Simulation summary

MS1 gives a (110) slab of tetragonal Al2InIr3 (space group P4/mmm) (6.3 Å slab) (remark: doubtful: it includes the strain energy of another functional's geometry) a surface formation energy of 2.18 J m⁻².
HISS gives a (100) slab of tetragonal TiZr2Si2 (space group P4/mbm) (3.4 Å slab) (remark: doubtful: it includes the strain energy of another functional's geometry) a surface formation energy of 2.58 J m⁻².
LDA predicts that a (11-20) slab of trigonal Cu3YP2 (space group P-3m1) (5.9 Å slab) (remark: doubtful: it includes the strain energy of another functional's geometry) has a surface formation energy of 1.43 J m⁻².
PBEsol predicts that the (001) surface of Pd8InSn2 (space group Immm) (12.1 Å film) has a surface formation energy of 1.57 J m⁻².
SevenNet-0 (machine-learned potential) gives the (010) surface of Ca3Cu2O5 (space group Immm) (5.7 Å film) a surface formation energy of 1.10 J m⁻².
HSE06 predicts that a (100) slab of tetragonal IrCeGe3 (space group I4mm) (4.4 Å slab) (remark: doubtful: it includes the strain energy of another functional's geometry) has a surface formation energy of 1.18 J m⁻².
MEAM (force field) predicts that the (010) surface of CoCu3 (space group C2/m) (7.4 Å film) has a surface formation energy of 1.51 J m⁻².
HISS predicts that a (100) slab of orthorhombic CoTeO3 (space group Pnma) (12.0 Å slab) (remark: not the ground state; doubtful: it includes the strain energy of another functional's geometry) has a surface formation energy of 0.51 J m⁻².
HSE06 predicts that a (101) slab of tetragonal Al4Pd5Ta (space group P4/mmm) (5.8 Å slab) (remark: doubtful: it includes the strain energy of another functional's geometry) has a surface formation energy of 1.89 J m⁻².
r2SCAN predicts that a (100) slab of tetragonal Pd4La2P3 (space group I-4m2) (6.2 Å slab) has a surface formation energy of 1.40 J m⁻².
vdW-DF3-opt1 predicts that a (101) slab of tetragonal Al4NiSc2Ge2 (space group I4/mmm) (7.8 Å slab) (remark: doubtful: it includes the strain energy of another functional's geometry) has a surface formation energy of 1.45 J m⁻².
MS-PBEl predicts that a (11-20) slab of rhombohedral Al4GaAg2 (space group R-3m) (6.0 Å slab) (remark: doubtful: it includes the strain energy of another functional's geometry) has a surface formation energy of 0.87 J m⁻².
PET-OMat-S (machine-learned potential) gives a (110) slab of tetragonal Zn4Ag3Pt (space group P4/mmm) (4.1 Å slab) a surface formation energy of 0.92 J m⁻².
HSE12 predicts that a (001) slab of cubic ZnO2 (9.8 Å slab) (remark: doubtful: it includes the strain energy of another functional's geometry) has a surface formation energy of 0.67 J m⁻².
HSE06 gives a (001) slab of tetragonal VOF (space group P41212) (6.1 Å slab) a surface formation energy of 1.37 J m⁻².
r2SCAN predicts that a (010) slab of orthorhombic Al2CuNi2Ti (space group Amm2) (8.5 Å slab) has a surface formation energy of 1.58 J m⁻².